body-centered cubic platinum by HSE → density of states within about 0.2 eV of the Fermi level 0.726 states/eV per atom, mean Fermi velocity 9.081 10⁵ m/s
Mg-Y-Pt-Cu compound Mg$_{3}$Y$_{3}$PtCu$_{2}$ (space group P$\bar{6}$2m, hexagonal) by SevenNet-l3i5 (machine-learned potential) → shear modulus (Hill average) 17.09 GPa, Young's modulus (Hill average) 47.26 GPa, elastic constant C11 89.00 GPa, elastic constant C12 51.13 GPa, elastic constant C13 63.10 GPa, elastic constant C33 72.19 GPa